| Crystal | Case | Theory | Remark | Result |
|---|---|---|---|---|
| amorphous ternary oxide containing indium and zinc in a mole ratio of 1 to 5 | Zn atom (bonded to 4 O; 3.01 Å from the defect) at interstitial H (charge +1; as a hydroxyl; nearest metals Zn at 2.3 Å, Zn at 2.4 Å, Zn at 2.6 Å, Zn at 2.7 Å and Zn at 2.8 Å) | LAK on r2SCAN geometries | such values missed their lab check; a learned potential made the glass; includes a lasting rearrangement of the glass | electric quadrupole interaction constant C_Q(⁶⁷Zn) 36.3 MHz |
| a-InGaZnO (In:Ga:Zn = 1:3:6) | Zn atom (bonded to 4 O at 1.95 to 2.16 Å), defect-free, melt-quenched sample 5 | r2SCAN | such values missed their lab check; a learned potential made the glass | electric quadrupole interaction constant C_Q(⁶⁷Zn) 22.5 MHz; EFG asymmetry parameter η 0.45 |
| amorphous Ga-Zn oxide (Ga:Zn = 1:5) | Zn atom (bonded to 4 O; 1.99 Å from the defect) at an O vacancy (charge +2; the missing O was bonded to 1 Ga and 3 Zn; nearest metals Zn at 2.0 Å, Zn at 2.4 Å, Zn at 2.6 Å, Ga at 2.6 Å and Zn at 3.0 Å) | r2SCAN | such values missed their lab check; a learned potential made the glass | electric quadrupole interaction constant C_Q(⁶⁷Zn) -12.4 MHz; EFG asymmetry parameter η 0.59 |
| amorphous ternary oxide containing gallium and zinc in a mole ratio of 1 to 2 | Zn atom (bonded to 4 O; 3.17 Å from the defect) at an O vacancy (charge +2; the missing O was bonded to 1 Ga and 3 Zn; nearest metals Ga at 2.1 Å, Zn at 2.3 Å, Zn at 2.4 Å, Zn at 2.5 Å and Zn at 3.2 Å) | r2SCAN | such values missed their lab check; a learned potential made the glass | electric quadrupole interaction constant C_Q(⁶⁷Zn) -16.7 MHz; EFG asymmetry parameter η 0.45 |
| amorphous ternary oxide containing indium and zinc in a mole ratio of 1 to 3 | Zn atom (bonded to 4 O at 1.91 to 2.03 Å), defect-free, melt-quenched sample 7 | HSE06 on r2SCAN geometries | such values missed their lab check; a learned potential made the glass | electric quadrupole interaction constant C_Q(⁶⁷Zn) -16.7 MHz |
| a-InGaZnO (In:Ga:Zn = 1:1:4) | Zn atom (bonded to 5 O; to 4 O without the defect; 3.48 Å from the defect) at interstitial H (charge -1; as a hydroxyl; nearest metals Zn at 2.3 Å, Zn at 2.7 Å, Zn at 2.7 Å, Ga at 2.8 Å and In at 2.8 Å) | r2SCAN | such values missed their lab check; a learned potential made the glass; metals trap two of the electrons, and in HSE06 such forms are almost never as stable as charge +1; includes a lasting rearrangement of the glass | electric quadrupole interaction constant C_Q(⁶⁷Zn) -11.9 MHz; EFG asymmetry parameter η 0.84 |
| amorphous ternary oxide containing indium and zinc in a mole ratio of 1 to 2 | Zn atom (bonded to 4 O at 1.91 to 2.22 Å), defect-free, melt-quenched sample 7 | r2SCAN | such values missed their lab check; a learned potential made the glass | electric quadrupole interaction constant C_Q(⁶⁷Zn) 24.1 MHz; EFG asymmetry parameter η 0.18 |
| amorphous ternary oxide containing gallium and zinc in a mole ratio of 2 to 1 | Zn atom (bonded to 4 O; 3.72 Å from the defect) at an O vacancy (charge +2; the missing O was bonded to 3 Ga; nearest metals Ga at 2.7 Å, Ga at 2.7 Å, Ga at 3.3 Å, Zn at 3.3 Å and Ga at 3.3 Å) | HSE06 on r2SCAN geometries | such values missed their lab check; a learned potential made the glass | electric quadrupole interaction constant C_Q(⁶⁷Zn) 25.9 MHz |